H$_{2}$Na$_{2}$Pd (I4/mmm, #139) by r2SCANh -> V/N 14.1 Å^3/atom
Hg$_{2}$I$_{2}$Te (Cc, #9) by HSE -> V/N 41.7 Å^3/atom